Computed values

| formula | symmetry | system | method | remark | result |
|---|---|---|---|---|---|
| In₆Se₃S₂ | C2/m | neutral S self-interstitial (Sᵢ), relative to the pure elements, supercell of 33 atoms | LDA | doubtful: it includes the strain energy of another functional's geometry | energy of formation -0.76 eV |
| SrCaPt₈B₂ | P6/mmm | - | PET-OMat-S (machine-learned potential) | - | formation enthalpy -0.67 eV per atom |
| MgCuP | P6₃mc | (112̄0) face, slab thickness = 9.9 Å | r2SCAN+rVV10 | doubtful: the cells may differ in a second way, such as a distortion that only some of them made, so their differences needn't come from the stated change | calculated smallest direct gap 0.933 eV |
| Ag₂HgGeS₂Te₂ | Fmm2 | (110) face, slab thickness = 9.0 Å | SevenNet-0 (machine-learned potential) | doubtful: the cells may differ in a second way, such as a distortion that only some of them made, so their differences needn't come from the stated change | surface energy 0.20 J m⁻² |
| ZnIn₇ | Fm3̄m | - | HSE06 | doubtful | DOS near E_F (about ±0.4 eV) 0.493 states/eV per atom |
| LaMnAl11 | P-1 | Zn substituting for Al (next to 10 Al), 1 in 22 | HSE06 | - | substitution energy -0.10 eV |
| ZrSnS₃Se | Cm | 2D sheet, number of layers: 1 | LDA | doubtful: the smearing may have much effect on the result | ionization energy 6.48 eV |
| CuHgSI | Pna2₁ | (010) face, slab thickness = 8.3 Å | HSE06 | - | surface energy 0.22 J m⁻² |
| NbIr4Al5 | P4/mmm | (110) surface, 8.4 Å film | r²SCAN | - | surface energy 2.12 J m⁻² |
| GdCu₄In | F4̄3m | Hf incorporated on the Gd sublattice (HfGd), 1 of 4 replaced | PBEsol+SOC | doubtful | total spin moment per cell 21.05 μB; largest on-site spin moment 6.756 μB; magnitude of the largest atomic orbital magnetic moment 0.047 μB |
| CeH₂P₂O₆ | - | 2D sheet | HISS | - | ionization energy 8.49 eV |
| Sc₂InS | R3̄m | (112̄0) face, slab thickness = 7.1 Å | HSE06 | - | calculated E_gap 0.00 eV |
| MnAsS₄ | C2/m | - | rVV10 | - | DOS near E_F (about ±0.2 eV) 0.172 states/eV per atom; spin polarisation in the vicinity of the Fermi level 1.20 %; G_H 24.40 GPa; modulus of elasticity (Hill average) 61.39 GPa; largest on-site spin moment 2.454 μB; isotropic Poisson ratio (VRH) 0.258 |
| Pb₂SnS₂Se | P1 | neutral Sn antisite on the Se site (SnSe) (next to 3 Pb and 3 Sn), 36 atoms/cell | r²SCAN | - | calculated widest DOS gap near the Fermi level E_F 0.278 eV; calculated gap between the highest occupied and lowest unoccupied levels 0.278 eV |
| Ir12Co2Ni | I4/m | - | PBEsol | - | DOS near E_F (about ±0.4 eV) 1.129 states/eV per atom; spin polarisation in the vicinity of the Fermi level -1.85 %; largest on-site spin moment 1.155 μB; ΔE_mix vs. I4/m Ir₄Ni and I4/m Ir₄Co -0.180 meV atom⁻¹ |
| Sc₃IrGa₂Al₃ | P6̄2m | (101̄0) face, slab thickness = 23.0 Å | HSE06 | doubtful: it includes the strain energy of another functional's geometry | surface energy 1.77 J m⁻² |
| Fe₆SiGe₂ | P31m | - | r²SCAN | - | a 6.448 angstrom; unit-cell edge length c 3.038 angstrom |
| CdPbAsP | Cc | (010) face, slab thickness = 4.3 Å | PBEsol | - | surface energy 0.45 J m⁻² |
| α-K₃NiO₂ | - | neutral Ni vacancy (VNi), 24 atoms/cell | HSE06 | - | total spin moment per cell 4 μB |
| ordered LaAl₀.₅Ga₀.₅ | Cmcm | - | HSE06 | - | transverse acoustic velocity v_T in polycrystalline form 2.509 km/s; Debye temperature from elastic wave velocities 279.4 K |
| KGdPdO₃ | C2/m | (100) face, slab thickness = 12.5 Å | r²SCAN | - | largest on-site spin moment 6.748 μB |
| Sc₄PdGa₃ | Pmm2 | neutral Sc antisite on the Ga site (ScGa) (site 2 of 3), 32 atoms/cell | r2SCAN-L | - | DOS near E_F (about ±0.4 eV) 0.821 states/eV per atom |
| Au₃Ag₂In | P2/m | (001) face, slab thickness = 6.4 Å | r²SCAN | - | surface energy 0.78 J m⁻² |
| Sc₄GeTeSe₂ | P2/m | neutral Sc vacancy (VSc) (next to 2 Ge, 3 Se and 1 Te), 32 atoms/cell | PBEsol | - | DOS near E_F (about ±0.4 eV) 0.378 states/eV per atom |
| UPdIn | P6̄2m | (101̄0) face, slab thickness = 12.4 Å | PBEsol | - | average nearest-neighbor distance ⟨d_NN⟩ 2.773 angstrom; slab thickness between the outermost nuclei 10.70 angstrom; shortest nearest-neighbor distance 2.718 angstrom |
| HfPt₃S₈ | C2/m | 2D sheet, number of layers: 1 | r2SCAN+D3(BJ) | - | m_h* (harmonic average over directions) 1.112 mₑ |
| La8As3Se5 | R-3m | neutral Se vacancy (site 1 of 3), 32-atom cell, from the pure elements | r2SCAN+SOC | doubtful: it includes the strain energy of another functional's geometry | energy of formation 5.16 eV |
| Mg3Zn2Sn | P4/mmm | neutral Zn vacancy, 54-atom cell, from the pure elements | r2SCAN+rVV10 | - | energy of formation 0.31 eV |
| Ga₁₆As₁₁SeSb₄ | P1 | - | HSE06 | - | calculated widest DOS gap near the Fermi level E_F 0.708 eV; calculated gap between the highest occupied and lowest unoccupied levels 0.000 eV |
| LaYGaAl | F4̄3m | Ge incorporated on the Al sublattice (GeAl), 1 of 16 replaced | LDA | doubtful: it includes the strain energy of another functional's geometry | substitution energy -0.73 eV |
| YNi₄Sb₂ | P4₂/mnm | - | r2SCAN+SOC | - | DOS near E_F (about ±0.4 eV) 0.760 states/eV per atom |
| ordered In₀.₆₂₅Al₀.₃₇₅As | R3m | S incorporated on the As sublattice (SAs) (site 3 of 8), 1 of 24 replaced | HSE06 | doubtful: it includes the strain energy of another functional's geometry | substitution energy 0.75 eV |